Calculated properties

Compound & Space group & System & Functional & Calculated largest gap near E$_{F}$ [eV] & Calculated E$_{LUMO}$ − E$_{HOMO}$ [eV] & M$_{tot}$ per cell [Bohr magnetons] & Maximum site-projected spin moment [Bohr magnetons] \\
\hline
monoclinic BrClV & Cm, no. 8 & selenium at the bromine position, 1 in every 12 substituted & PBE0 & 2.333 & 1.917 & 1 & 2.467 \\